Calculated properties

Pd₅Ni₂ (space group I4/mmm)
functional: r2SCAN
theoretical band-gap energy: 0.0 eV

Cs2ThCl6 (space group Fm-3m), (111) surface, 6.2 Å film
functional: HSE06
theoretical band-gap energy: 6.7 eV

CaS₂C₂O₆F₆ (space group R3̄)
functional: HSEsol
theoretical band-gap energy: 8.5 eV

WCo₈ (001) (space group I4/mmm), 5.2 Å thin film
functional: HSEsol
theoretical band-gap energy: 0.0 eV

ZrNiAuAl (101̄0) (space group P3̄m1), 11.0 Å thin film
functional: r2SCAN+SOC
theoretical band-gap energy: 0.0 eV

Sr5V4O15 (space group P-3m1)
functional: HSE06
theoretical band-gap energy: 2.7 eV

HfTaTeSSe₂ (space group C2/m)
functional: LDA
theoretical band-gap energy: 0.0 eV

scheelite SrWO4 (space group I41/a), (101) surface, 9.8 Å film
functional: r2SCAN+SOC
theoretical band-gap energy: 5.2 eV

Y₄NbN₅ (110) (space group I4), 15.8 Å thin film
functional: r2SCAN+SOC
theoretical band-gap energy: 0.0 eV

SrCu₃ (112̄0) (space group P6₃/mmc), 10.4 Å thin film
functional: r2SCAN
theoretical band-gap energy: 0.0 eV

Ru2CoCuAl4 (space group P4mm)
functional: HISS
theoretical band-gap energy: 0.0 eV

yttrium tantalate (YTaO₄) (space group Pmn2₁), (100) surface plane, 3.5 Å thin film
functional: HSE06
theoretical band-gap energy: 5.3 eV
lab value: bulk YTaO4 (phase not stated): optical gap = 5.0 eV (luminescence excitation spectrum)

titanium monotelluride (TiTe) (space group P4/nmm), nanosheet, 3 ML
functional: MS-B86bl
theoretical band-gap energy: 0.0 eV

VTlF2, (11-20) film, about 10 Å thick (on the ordered crystal's own axes), with In for the outermost Tl
functional: HSE06
theoretical band-gap energy: 0.0 eV

CaOBr (space group C2/m), sheet, 3 layers
functional: HSE06+D3
theoretical band-gap energy: 4.8 eV

La₃AuS₆ (110) (space group P1̄), 3.6 Å thin film
functional: HISS+SOC
theoretical band-gap energy: 2.3 eV

Sc₄GeO₈ (space group C2/m)
functional: HSE06
theoretical band-gap energy: 5.2 eV

KTi₃O₆ (space group P2₁/m)
functional: HSE12s
theoretical band-gap energy: 0.0 eV

InSO₃H (space group P1̄)
functional: vdW-DF-cx
theoretical band-gap energy: 1.9 eV

FeNi₂W (space group P4/mmm)
functional: HSE06
theoretical band-gap energy: 0.0 eV

Zr₄NbPd₃ (110) (space group P4/mmm), 9.6 Å thin film
functional: HSEsol
theoretical band-gap energy: 0.0 eV

Sr3SiCl2 (space group Immm)
functional: PBEsol
theoretical band-gap energy: 0.0 eV

Y₃RhGa₃Sn₂ (space group P6̄2m)
functional: HSE06
theoretical band-gap energy: 0.0 eV

Mg₂RuH₆ (space group Fm3̄m)
functional: SCAN
theoretical band-gap energy: 3.6 eV

NaSr₄B₃N₆ (space group Im3̄m)
functional: PBEsol
theoretical band-gap energy: 1.9 eV

Hf₂PtS₃Se₃ (space group Cm), nanosheet, 1-layer-thick film
functional: HSE06+D3
theoretical band-gap energy: 1.7 eV

Ga₃AlBAs₅ (010) (space group Cm), 7.7 Å thin film
functional: PBEsol
theoretical band-gap energy: 0.8 eV

ZrAg₄ (space group I4/m)
functional: r2SCAN
theoretical band-gap energy: 0.0 eV

Hf₃Ti₃GeSi₂ (101̄0) (space group P6̄2m), 12.1 Å thin film
functional: PBEsol
theoretical band-gap energy: 0.0 eV

CoPdSb2 (space group P-3m1), (10-10) surface, 10.3 Å film
functional: HISS
theoretical band-gap energy: 0.0 eV

magnesium orthosilicate (Mg₂SiO₄) (space group Fddd), (001) surface plane, 5.4 Å thin film
functional: HSE06
theoretical band-gap energy: 5.0 eV
lab value: bulk Mg2SiO4 (forsterite, Pnma): band gap = 7.8 eV

Ti₂Al₃ (100) (space group I4/mmm), 4.2 Å thin film
functional: HSE06
theoretical band-gap energy: 0.0 eV